DFT results

According to r2SCAN, LaGaIrO6 [P-31c] has an electron eff. mass (ab plane) of 1.9 m₀ and a me*[001] of 7.0 m₀.

At the r2SCAN level, CaAl2TeO6 [C2/c] shows an effective electron mass in the b direction of 1.7 m₀, a conduction-band effective mass at 8° from the c axis of 1.9 m₀ and a me* at 8° from the (100) plane normal of 14 m₀.

At the r2SCAN+U level, CoB2O4 [C2/c] shows a me*[001] of 12 m₀.

According to r2SCAN, Li3CeS3 [R-3] has an electron eff. mass (ab plane) of 33 m₀.

According to r2SCAN+U, ZnMn2O4 [Cm] has an effective electron mass in the b direction of 0.99 m₀, a me* at 14° from the (100) plane normal of 1.7 m₀ and a conduction-band effective mass at 14° from the c axis of 3.3 m₀.

According to r2SCAN, Na3CoO2 [P4_2/mnm] has an electron eff. mass (ab plane) of 1.2 m₀ and a me*[001] of 2.0 m₀.

According to r2SCAN+rVV10, C16H10O10Zn2 [P-1] has an electron effective mass in a direction tilted 4 degrees from the a axis of 3.4 m₀ and an effective mass of electrons (14° from the normal to the a–c plane) of 25 m₀.

At the r2SCAN+rVV10 level, C13H21NO3 [P2_1] shows an electron effective mass along a of 6.7 m₀.